Task: estimate the PBEsol ΔSCF on r²SCAN+rVV10 geometries result for a Cl atom (bonded to Si; one of 2 alike) of intact adsorbed SiHCl3 on non-crystalline Al2O3 carrying 7.2 OH per nm² of surface (at a coverage of 0.90/nm²) (remark: its lab check passed, but had no case like this; one small patch, and a learned potential made the glass; the surface is metastable, as it has a lower form; at best metastable, as a reacted form is lower; a bond of the surface opens).
Answer: core-level Cl 2p3/2 binding energy (from the vacuum level of the adsorbate-free surface, calibrated to one measured line) 204.80 eV